First-principles data

crystal; symmetry; system; method; result
Th2ReTcAl2; C2/m; -; r²SCAN+rVV10; "lowest Γ-point optical vibrational wavenumber -53 cm⁻¹; highest zone-centre vibrational wavenumber excluding the longitudinal-optical (LO) shift 333 cm⁻¹"
AgIn2Se3I; R-3m; temperature: 300; Boltzmann equation in PET-MAD, on a structure that the potential relaxed and DFT didn't; "MLIP-BTE fraction of phonon thermal conductivity arising from intermode tunneling at room temperature 20 %; four-phonon scattering rate normalized to the total rate for heat-carrying phonons at room temperature (BTE with MLP force constants) 17 %; phonon mean free path at 50% cumulative lattice thermal conductivity at room temperature (BTE, machine-learning potential) 19.0 nm"
Na2TlInBr4; Amm2, orthorhombic; -; hybrid DFT (HSE06); calculated minimum vertical gap between the valence and conduction bands 2.46 eV
BaSiN2; Cmce, orthorhombic; -; DFT (r2SCAN); "electron DOS mass 2.48 m₀; minimum directional electron effective mass 0.80 m₀; maximum directional electron effective mass 1.15 m₀; interband spacing to the next-higher band at the electron band edge 0.36 eV; hole density-of-states effective mass 1.27 m₀; hole effective mass in the lightest direction 0.67 m₀"
CsBS2; I4/mcm, tetragonal; -; r²SCAN, of the electrons alone, at long wavelengths; "birefringence 0.189; RI 1.722"
filled skutterudite SrRu4Sb12; -; -; PBEsol, Reuss's bound at 300 K; PBEsol-calculated K_Reuss at room temperature 98.6 GPa
NaTl3Cl4; Pm-3m; -; r²SCAN, of the electrons alone, at long wavelengths; "RI 1.936; birefringence 0.000"
Na2Li2HfTe4; C2/m; -; hybrid DFT (HSE06); calculated minimum vertical gap between the valence and conduction bands 1.13 eV